Simulation summary

| Crystal | Symmetry | System | Functional | Result | measured |
|---|---|---|---|---|---|
| Ca3ReN3 | Cmcm, no. 63 | (001) slab | r²SCAN | work function 2.81 eV | - |
| Mg4FeS5 | R-3m, no. 166 | - | r²SCAN | density 3.01 g/cm³; energy above competing phases 48 meV/atom; cohesive energy 4.03 eV/atom | - |
| La2Se3O10 | C2/c, no. 15 | temperature: 300 | Boltzmann equation in PET-MAD, on a structure that the potential relaxed and DFT didn't | share of the lattice thermal conductivity that is tunnelling between modes at 300 K by the Boltzmann equation in a learned potential 36.35 %; share of the heat-carrying phonons' scattering that is by four-phonon collisions at 300 K by the Boltzmann equation in a learned potential 20.1 %; free path beyond which half of the heat is carried at 300 K by the Boltzmann equation in a learned potential 5.6 nm; lattice thermal conductivity along a at 300 K by the Boltzmann equation in a learned potential 0.98 W/(m K); lattice thermal conductivity along b at 300 K by the Boltzmann equation in a learned potential 1.12 W/(m K); lattice thermal conductivity along c at 300 K by the Boltzmann equation in a learned potential 0.83 W/(m K) | - |
| Os4AlSi3 | Im-3m, no. 229 | - | GGA-PBEsol | theoretical band gap 0.00 eV | - |
| ZnSi3ON4 | Cc, no. 9 | - | HSE | theoretical least direct gap 5.38 eV | - |
| Zr2CI2 | P3m1, no. 156 | - | r2SCAN+D4 | net moment 0.00 μB per atom | - |
| Ti2NbWC4 | P63/mmc, no. 194 | - | isotropic Eliashberg theory in r2SCAN | superconducting temperature by isotropic Eliashberg theory 4.5 K | - |
| TiIrSbO6 | P42nm, no. 102 | (110) slab | r²SCAN | work function 6.09 eV | - |
| Sr2HfS4 | Pbam, no. 55 | - | r2SCAN+rVV10 | volume 24.6 Å³ per atom | - |
| Cd3Sn | I4/mmm, no. 139 | - | r2SCAN+rVV10 | density 8.31 g/cm³; cohesive energy 1.78 eV/atom; states at Fermi level 0.381 per eV per atom | - |
| CoPt2 | I4/mmm, no. 139 | - | r²SCAN | theoretical band gap 0.00 eV | - |
| gallium(II) selenide | Pnnm, no. 58 | - | r2SCANh | energy of formation -0.63 eV per atom | GaSe (phase not stated): formation enthalpy -146.4 kJ/mol (298 K) |